Calculated properties

crystal	symmetry	system	theory	result
Rh$_3$GdC	No. 221	-	PBEsol+DMFT	maximum long-time d-shell magnetic moment in the paramagnetic phase 0.029 Bohr magnetons; maximum equal-time d-shell moment 1.242 Bohr magnetons; quasiparticle mass enhancement factor m*/m$_b$ 1.105
MnAsTe$_2$	No. 166	1 + 1 superlattice	PBEsol+DMFT	maximum long-time d-shell magnetic moment in the paramagnetic phase 3.813 Bohr magnetons; maximum equal-time d-shell moment 3.896 Bohr magnetons
AuPt$_4$Ru	No. 38	-	PBEsol+DMFT	maximum long-time d-shell magnetic moment in the paramagnetic phase 0.473 Bohr magnetons; maximum equal-time d-shell moment 1.683 Bohr magnetons; quasiparticle mass enhancement factor m*/m$_b$ 1.139
GaNiSc	No. 74	-	PBEsol+DMFT	maximum long-time d-shell magnetic moment in the paramagnetic phase 0.048 Bohr magnetons; maximum equal-time d-shell moment 1.020 Bohr magnetons; quasiparticle mass enhancement factor m*/m$_b$ 1.114
NbIrSi	F-43m	-	PBEsol+DMFT	maximum long-time d-shell magnetic moment in the paramagnetic phase 0.047 Bohr magnetons; maximum equal-time d-shell moment 1.682 Bohr magnetons
ordered Ta$_{1.5}$Nb$_{1.5}$Te	No. 155	1 + 1 superlattice	PBEsol+DMFT	maximum long-time d-shell magnetic moment in the paramagnetic phase 0.061 Bohr magnetons; maximum equal-time d-shell moment 1.720 Bohr magnetons; quasiparticle mass enhancement factor m*/m$_b$ 1.050
AlPtCoTa	No. 51	-	PBEsol+DMFT	maximum long-time d-shell magnetic moment in the paramagnetic phase 0.267 Bohr magnetons; maximum equal-time d-shell moment 1.487 Bohr magnetons; quasiparticle mass enhancement factor m*/m$_b$ 1.250
1T-NbTe$_2$	No. 164	-	PBEsol+DMFT	maximum long-time d-shell magnetic moment in the paramagnetic phase 0.233 Bohr magnetons; maximum equal-time d-shell moment 1.775 Bohr magnetons; quasiparticle mass enhancement factor m*/m$_b$ 1.148